Calculated properties

Task: estimate the PBEsol ΔSCF on r²SCAN+rVV10 geometries result for a surface Cu atom (bonded to 9 Cu, and to N of the adsorbate; 0.1 Å above the adsorbate-free surface's top heavy atom; one of 2 alike) beside intact adsorbed N2H4 on pristine Cu(111) (coverage 1.14 per nm²).
Answer: Cu 2p3/2 binding energy (referenced to the Fermi level, calibrated to one measured line) 932.55 eV and Cu 2p3/2 relative binding energy (substrate line set to zero) -0.26 eV